First-principles data

W(110) (clean surface), reaction HfCp(NMe2)3 → Hf(C5H5)(NMe2)2* + NMe2* (HfCp(NMe2)3 = (cyclopentadienyl)tris(dimethylamido)hafnium) at a full inhibitor layer of acetic acid (bound by AcOH → C2H3O2* + ½ H2; 7.4 per nm²), A = 1.48 nm², P = 10 Pa by transition-state theory on r2SCAN+rVV10 (remark: not checked against measurements; from a constrained structure, not a true saddle; the final products' energy is unknown; the inhibitors move aside, over an unknown barrier; with estimated vibrations) → log10 of the net turnover frequency in s⁻¹ at 150 °C, neglecting competing reactions -90.6, log10 of the net turnover frequency in s⁻¹ at 250 °C, neglecting competing reactions -74.7, log10 of the net turnover frequency in s⁻¹ at 350 °C, neglecting competing reactions -63.8
amorphous SiO<sub>2</sub> with 4.1×10¹⁴ OH/cm², reaction O-[C5H13O2Si]* + RuCp2 → O-Ru(C5H5)* + [C5H13O2Si]C5H5 (RuCp2 = bis(cyclopentadienyl)ruthenium) at a full inhibitor layer of trimethoxy(propyl)silane (bound by Si(nPr)(OMe)3 + H* → SiC5H13O2* + CH4O; 2.8 per nm²), less one molecule per cell,, A = 1.45 nm², P = 10 Pa by transition-state theory on rev-vdW-DF2//r2SCAN+rVV10 (remark: not checked against measurements; a higher saddle may lie on the way; from a constrained structure, not a true saddle; one patch of a glass that a learned potential made; the separated products may be too high; the slab has a lower form; with estimated vibrations) → log10 of the net turnover frequency in s⁻¹ at 150 °C, neglecting competing reactions -38.9, log10 of the net turnover frequency in s⁻¹ at 250 °C, neglecting competing reactions -31.6, log10 of the net turnover frequency in s⁻¹ at 350 °C, neglecting competing reactions -26.7
a-Si<sub>3</sub>N<sub>4</sub> with 4.3 NH<sub>2</sub>/nm² and 4.3 NH/nm², reaction RuO4 → RuO4* (in which the surface's Si-N bond parts) at a full inhibitor layer of CF3COOH (bound by CF3COOH + NH2* → C2O2F3* + NH3; 3.4 per nm²), less one molecule per cell,, A = 1.16 nm², P = 10 Pa by transition-state theory on r2SCAN+rVV10 (remark: not checked against measurements; a lower path may exist; a structure isn't fully relaxed; from a constrained structure, not a true saddle; its edge-sharing tetrahedra may be unusually reactive; one patch of a glass that a learned potential made; the final products' energy is unknown; the slab has a lower form; with estimated vibrations) → log10 of the net turnover frequency in s⁻¹ at 150 °C, neglecting competing reactions -48.4, log10 of the net turnover frequency in s⁻¹ at 250 °C, neglecting competing reactions -39.0, log10 of the net turnover frequency in s⁻¹ at 350 °C, neglecting competing reactions -32.5
Ru(0001) (clean surface), reaction [C5H6O2]H* + Ta(NMe2)5 → [C5H6O2]Ta(NMe2)4* + HNMe2 (Ta(NMe2)5 = pentakis(dimethylamido)tantalum) at a full inhibitor layer of acetylacetone (enol) (bound by Hacac → C5H7O2* + ½ H2; 2.5 per nm²), less one molecule per cell,, A = 1.57 nm², P = 10 Pa by transition-state theory on rev-vdW-DF2//r2SCAN+rVV10 (remark: not checked against measurements; with estimated vibrations) → log10 of the net turnover frequency in s⁻¹ at 150 °C, neglecting competing reactions -1.5, log10 of the net turnover frequency in s⁻¹ at 250 °C, neglecting competing reactions -2.5, log10 of the net turnover frequency in s⁻¹ at 350 °C, neglecting competing reactions -3.2
Cu(111) (clean surface), reaction Hf(NEtMe)4 → Hf(NEtMe)3* + NEtMe* (Hf(NEtMe)4 = tetrakis(ethylmethylamido)hafnium) at a full inhibitor layer of butanethiol (bound by BuSH → C4H9S* + ½ H2; 6.1 per nm²), A = 1.48 nm², P = 10 Pa by transition-state theory on optB88-vdW//r2SCAN+rVV10 (remark: not checked against measurements; a higher saddle may lie on the way; a product has no bond to the surface, and might desorb; a surface atom is drawn up, over an unknown barrier; from a constrained structure, not a true saddle; includes a rearrangement of the surface; the product can fall back, so it assumes a further step that takes 1 s; the top may be a constrained point on the way into the layer; with estimated vibrations) → log10 of the net turnover frequency in s⁻¹ at 150 °C, neglecting competing reactions -25.8, log10 of the net turnover frequency in s⁻¹ at 250 °C, neglecting competing reactions -24.1, log10 of the net turnover frequency in s⁻¹ at 350 °C, neglecting competing reactions -22.8
amorphous Al<sub>2</sub>O<sub>3</sub> with 7.2×10¹⁴ OH/cm², reaction [C2H5O]* + Mo(NtBu)2(NMe2)2 → NMe2* + [C2H5O]Mo(NtBu)2(NMe2) (Mo(NtBu)2(NMe2)2 = bis(tert-butylimido)bis(dimethylamido)molybdenum) at a full inhibitor layer of ethanol (bound by EtOH + OH* → C2H5O* + H2O; 5.4 per nm²), A = 1.11 nm², P = 10 Pa by transition-state theory on rev-vdW-DF2//r2SCAN+rVV10 (remark: not checked against measurements; crowded by its periodic images; from a constrained structure, not a true saddle; in the adsorbed product the ligand only bridges to the surface; one patch of a glass that a learned potential made; the constraint may raise the top; the products lie above the transition state; the slab has a lower form; with estimated vibrations) → log10 of the net turnover frequency in s⁻¹ at 150 °C, neglecting competing reactions -21.9, log10 of the net turnover frequency in s⁻¹ at 250 °C, neglecting competing reactions -18.8, log10 of the net turnover frequency in s⁻¹ at 350 °C, neglecting competing reactions -16.7
amorphous HfO<sub>2</sub> with 6.7×10¹⁴ OH/cm², reaction [C6H6N]* + HfI4 → I* + [C6H6N]HfI3 at a full inhibitor layer of aniline (bound by aniline + OH* → C6H6N* + H2O; 4.2 per nm²), A = 1.19 nm², P = 10 Pa by transition-state theory on HSE06-D3(BJ)//r2SCAN+rVV10 (remark: not checked against measurements; from a constrained structure, not a true saddle; one patch of a glass that a learned potential made; with estimated vibrations) → log10 of the net turnover frequency in s⁻¹ at 150 °C, neglecting competing reactions -8.0, log10 of the net turnover frequency in s⁻¹ at 250 °C, neglecting competing reactions -6.9, log10 of the net turnover frequency in s⁻¹ at 350 °C, neglecting competing reactions -6.1
clean TiN(100) surface, reaction Ru(EtCp)2 → Ru(EtCp)* + EtCp* (Ru(EtCp)2 = bis(ethylcyclopentadienyl)ruthenium), A = 1.16 nm², P = 10 Pa by transition-state theory on r2SCAN+rVV10 (remark: this method missed its lab check on sticking probabilities; a structure isn't fully relaxed; its electronic state is in doubt; with estimated vibrations) → log10 of the net turnover frequency in s⁻¹ at 150 °C, neglecting competing reactions -13.3, log10 of the net turnover frequency in s⁻¹ at 250 °C, neglecting competing reactions -11.0, log10 of the net turnover frequency in s⁻¹ at 350 °C, neglecting competing reactions -9.3, log10 of the net turnover frequency in s⁻¹ at 450 °C, neglecting competing reactions -8.1